Calculated properties

At the PBE level, a neutral Mg vacancy defect (VMg) in magnesium manganese sulfide MgMnS2 (Pm, No. 6) (32-site supercell) shows a mean outward shift of the defect site's first shell of neighbours of 0.105 Å and a largest shift of a host atom of 1.051 Å. According to PBE, a neutral In-on-Ti antisite in ZrTiInN (P-6m2) (32-atom cell) has a mean outward shift of the defect site's first shell of neighbours of 0.106 Å and a largest shift of a host atom of 0.138 Å. At the PBEsol level, a neutral Te antisite on the Ag site (TeAg) in rhombohedral AgSbTe2 (28-site supercell) shows a mean outward shift of the defect site's first shell of neighbours of 0.160 Å and a largest shift of a host atom of 0.193 Å. According to r²SCAN, a neutral Mn antisite on the Mg site (MnMg) in magnesium manganese oxide MgMnO2 (C2/m, No. 12) (32-site supercell) has a mean outward shift of the defect site's first shell of neighbours of 0.059 Å and a largest shift of a host atom of 0.062 Å.